Simulation summary

## chalcopyrite BeSiP₂
r2SCANh results
net magnetic moment μ: 0.00 μ_B/atom

## V3S (P42/nbc)
r2SCAN results
root-mean-square band velocity at EF: 1.66 10⁵ m/s
plasma frequency along the a axis: 1.80 eV
plasma frequency ωp along b: 1.80 eV
ωp,c: 1.99 eV

## CaCuSF (P4/nmm, tetragonal)
r2SCAN results
atomic volume: 15.0 Å^3/atom

## Pt₂Te (P6₃/mmc, hexagonal)
Eliashberg theory (on r2SCAN's linear response, with PBEsol's spin-orbit correction) results
linear specific heat coefficient γel (r2SCAN, incl. any SOC correction): 5.44 mJ/(mol K²)
Tc (anisotropic Eliashberg, r2SCAN, any SOC correction included): 0.7 K
r2SCAN e-ph coupling parameter λ (incl. SOC correction, if any): 0.47
isotropic Eliashberg Tc (r2SCAN, SOC-corrected where applicable): 0.6 K
r2SCAN London penetration depth λL in the clean limit, including any SOC correction: 44 nm
clean-limit coherence length (r2SCAN, with any SOC correction): 1066 nm